formula & symmetry & functional & AFQMC cohesive energy density [eV/Å³] \\
\hline
NaLiZnS₂ & P3m1 & derived from r²SCAN and from AFQMC on cohesion (with the RPA's size correction) & 0.1823 \\